Simulation summary

According to r²SCAN, cubic Mn₄Al₁₃Si₄ (space group F4̄3m, #216) has a lightness (L*) of 78, an a* value of -1, a b* (CIELAB color) of -2 and a C* (CIELAB color) of 2.

According to r2SCAN+U, cubic Ba₂MnReO₆ (space group Fm3̄m, #225) has a lightness (L*) of 45, an a* value of 1, a b* (CIELAB color) of -8 and a C* (CIELAB color) of 8.

According to r²SCAN, tetragonal Y₃Cu₂Ag (space group P4/mmm, #123) has a lightness (L*) of 70, an a* value of 4, a b* (CIELAB color) of 8 and a C* (CIELAB color) of 9.

At the r²SCAN level, Cu6ZnAl5 (space group Immm) shows a lightness (L*) of 88, an a* value of 0.00, a b* (CIELAB color) of -2 and a C* (CIELAB color) of 2.

At the r²SCAN level, cubic Co₂Al₃Si (space group Fd3̄m, #227) shows a lightness (L*) of 75, an a* value of 0.00, a b* (CIELAB color) of 7 and a C* (CIELAB color) of 7.

At the r²SCAN level, monoclinic Zr₂PtGe (space group P2₁/m, #11) shows a lightness (L*) of 73, an a* value of 0.00, a b* (CIELAB color) of 2 and a C* (CIELAB color) of 2.

According to r2SCAN+rVV10, hexagonal ZrTeS (space group P6₃mc, #186) has a lightness (L*) of 68, an a* value of 9, a b* (CIELAB color) of 16 and a C* (CIELAB color) of 18.

According to r²SCAN, cubic ZrFe₄Pd (space group F4̄3m, #216) has a lightness (L*) of 83, an a* value of -2, a b* (CIELAB color) of 7 and a C* (CIELAB color) of 8.